low-density amorphous InGaZnO4 (4.75 g/cm³), metal with a share of the trapped electrons at an O vacancy (charge 0); LAK ΔSCF on r2SCAN geometries (remark: not checked against measurements; a learned potential made the glass; some sites aren't minima in HSE06; some sites include a lasting rearrangement of the glass); core-level In 3d binding-energy shift (relative to its element's mean in the defect-free film, highest of 32 sites where that is In) 0.38 eV; scatter (1σ) of the core-level In 3d binding-energy shift (over 32 sites where that is In) 0.35 eV; core-level In 3d binding-energy shift (relative to its element's mean in the defect-free film, mean over the 15 sites where it's bonded to 3 O) -0.15 eV; core-level In 3d binding-energy shift (relative to its element's mean in the defect-free film, mean over the 15 sites where it's bonded to 4 O) -0.28 eV